Calculated properties

With HSE06, we obtain for a neutral missing Cu atom (8-fold site) in tetragonal Ta-Cu compound TaCu₃ (P4/mmm) (32-atom simulation cell) an average DOS within approximately ±0.4 eV of the Fermi level of 0.491 states/eV per atom. Calculations on a Bi-for-Si substitution (site 2 of 5) in monoclinic tin silicide Sn₂Si₅ (C2/m) (1/30 substitution) with r2SCAN+rVV10 yield a ΔE_sub of 0.73 eV. Calculations on tetragonal Sc-In compound Sc₂In₃ (P4/m) with SevenNet-0 (machine-learned potential) (remark: without LO-TO splitting) yield an ω_max(Γ) of 165 1/cm. Calculations on the (0001) face of hexagonal rubidium molybdenum selenide RbMo₃Se₃ (P6₃/m) (film thickness 6.7 Å) with PBEsol yield a vacuum work function of 4.07 eV. Calculations on orthorhombic scandium zirconium nitride Sc₄ZrN₅ (Immm) with r2SCAN+SOC (remark: doubtful: it includes the strain energy of another functional's geometry) yield a ΔEf of -2.18 eV atom⁻¹. Calculations on rhombohedral cobalt palladium platinum selenide CoPd₂PtSe₆ (R3̄) with PBEsol yield an average DOS within approximately ±0.4 eV of the Fermi level of 0.562 states/eV per atom, a shear modulus (VRH average) of 28.74 GPa, a VRH Young's modulus of 77.08 GPa, an elastic stiffness coefficient c11 of 137.1 GPa, an elastic stiffness coefficient c12 of 72.46 GPa and an elastic stiffness coefficient c13 of 57.74 GPa. With HSE06, we obtain for the (110) surface of FrK2As (Fm-3m) (5.9 Å film) (remark: doubtful: it includes the strain energy of another functional's geometry) a surface energy σ of 0.13 J/m^2. Calculations on the (1 0 0) face of tetragonal lutetium silver telluride LuAgTe₂ (P4̄2₁m) (film thickness 6.9 Å) with PBEsol yield a surface energy σ of 0.43 J/m^2. With PBEsol, we obtain for monoclinic barium ruthenium cobalt oxide BaRuCoO₅ (C2/c) (remark: doubtful) an average DOS within approximately ±0.4 eV of the Fermi level of 0.538 states/eV per atom, a spin polarization around the Fermi energy of -20.20 % and a largest local spin magnetic moment μ_spin of 2.175 μB. Calculations on hexagonal Y-Zr-Ir compound Y₂ZrIr₃ (P6₃/mmc) with PET-OMat-S (machine-learned potential) yield a bulk modulus B of 153 GPa. Calculations on a 2D form of yttrium iron fluoride YFeF₆ with PBEsol+DMFT yield a largest persistent d-electron local moment in the paramagnet of 4.808 μB and a largest instantaneous d-shell magnetic moment of 4.825 μB. Calculations on an As-for-S substitution (site 1 of 2) in monoclinic Cu₂Ga₂S₃Te (C2) (1/12 substitution) with r2SCAN (remark: doubtful) yield a total magnetic moment per cell of 0.282 μB and a largest local spin magnetic moment μ_spin of 0.059 μB. Calculations on Mg3ZnPt6Si2 (R3m) with HSE06 (remark: doubtful: it includes the strain energy of another functional's geometry) yield a ΔH_mix relative to Mg₂Pt₃Si (R3̄m) and Zn₂Pt₃Si (R3̄m) of -6.405 meV atom⁻¹. With PBEsol, we obtain for the (0 0 1) face of orthorhombic La-Sn compound LaSn (Cmcm) (film thickness 13.2 Å) an average DOS within approximately ±0.2 eV of the Fermi level of 0.860 states/eV per atom. As measured, undoped GeBi2Te4 (R-3m) has a band gap of 0.2 eV (0 K). Calculations on a Ca-for-Bi substitution in rhombohedral GeBi₂Te₄ (R3̄m) (doped with 25% calcium) with HSE06 yield a calculated maximum gap around the Fermi energy of 0.811 eV and a calculated HOMO-LUMO energy gap ΔEHL of 0.000 eV. With PBEsol, we obtain for Pd4In3Al (P4/mmm) an average DOS within approximately ±0.2 eV of the Fermi level of 0.336 states/eV per atom, a shear modulus (VRH average) of 42.24 GPa, a VRH Young's modulus of 115.4 GPa, an elastic stiffness coefficient c11 of 180.9 GPa, an elastic stiffness coefficient c12 of 123.2 GPa and an elastic stiffness coefficient c13 of 130.0 GPa.